DFT results

- Mn6GaGe in P4/mmm, +1% biaxial strain in the (100) plane: HSEsol theoretical band gap 0.0 eV
- CuAu-ordered In$_{0.5}$Ga$_{0.5}$P, under biaxial strain of +2.4% in the (001) plane, other dimensions fixed: mBJ hole mass (harmonic mean over directions) 0.267 m_e
- indium selenide bromide in P3m1, #156: HSE06+D3 theoretical smallest direct gap 2.639 eV
- cubic silicon diphosphide: PBEsol density of states within about 0.4 eV of the Fermi level 0.130 states/eV per atom
- SrZrTeO6 in P312: DD-r2SCANH onset of strong absorption (10 per μm) 7.043 eV, reflectance at 589 nm 7.441 %, refractive index at 589 nm 1.750, extinction coefficient at 589 nm 0.000, refractive index at 193 nm 2.050, extinction coefficient at 193 nm 0.009
- BaCrF$_6$ in Fm$\bar{3}$m, #225: r2SCAN density 2.933 g/cm³, mean distance to the nearest neighbour 1.920 Å, lattice constant a 8.824 Å, mean distance from the Ba site to its 6 nearest neighbours 2.587 Å
- TaMoNi12Ga2 in I4/mmm: WC density of states within about 0.4 eV of the Fermi level 0.593 states/eV per atom
- Zn2SSe in Cm, -1% uniaxial strain along [100]: r2SCAN hole mass (harmonic mean over directions) 0.399 m_e, energy relative to the unstrained cell 0.642 meV/atom, uniaxial stress, positive in tension -0.904 GPa
- Cr$_2$FeGaN in P4/mmm, #123: PBEsol elastic constant C13 131.9 GPa, elastic constant C33 450.2 GPa, elastic constant C44 119.3 GPa, largest spin moment on one atom 1.187 μB, Poisson's ratio (Hill average) 0.275, longitudinal speed of sound in a polycrystal 7.423 km/s
- C$_6$H$_{18}$N$_8$O$_6$S$_2$ in P$\bar{1}$, #2, under biaxial strain of -3.6% in the (001) plane: HSEsol theoretical band gap 4.2 eV
- monoclinic Bi2TeSeS in C2/m: rMS-RPBEl (remark: doubtful: it includes the strain energy of another functional's geometry) formation energy -0.2 eV/atom
- Ir$_4$Pt$_3$ in Imm2, #44: PET-OMat-S (machine-learned potential) (remark: without LO-TO splitting) highest zone-center phonon 177 cm-1
- layered double perovskite Cs$_4$CdBi$_2$Cl$_{12}$: MS0 electron effective mass 0.61 m_e
- pyrite-type iridium oxide: LDA density of states within about 0.4 eV of the Fermi level 0.592 states/eV per atom, shear modulus (Hill average) 163.8 GPa, Young's modulus (Hill average) 427.3 GPa, elastic constant C11 543.9 GPa, elastic constant C12 274.9 GPa, elastic constant C44 186.8 GPa
- ytterbium oxychloride in R$\bar{3}$m, #166: r2SCAN+D3(BJ) electron effective mass 1.27 m_e
- Ti$_5$ZnSn$_2$ in I4/mmm, #139, with the lattice vectors of Ti$_5$ZnGa$_2$: PBEsol density of states within about 0.2 eV of the Fermi level 0.887 states/eV per atom